Computed values

At the r2SCAN+rVV10 level, Sr14Sn3As12 (R3, #146) shows a ΔHf of -1.24 eV atom⁻¹.
At the HSE06 level, TlZnPO4 (P2_1, #4) shows a ΔHf of -1.92 eV atom⁻¹.
According to r2SCAN, Sc7ZrN8 (Fm-3m, #225) has a density of 4.70 g/cc, a ΔE vs. competing phases of -3 meV per atom, a cohesive energy Ec of 6.69 eV atom⁻¹ and a total DOS at the Fermi energy of 0.11 per eV per atom.
According to r2SCAN+rVV10, Y5Te4Se (I4/m, #87) has a ΔHf of -1.64 eV atom⁻¹.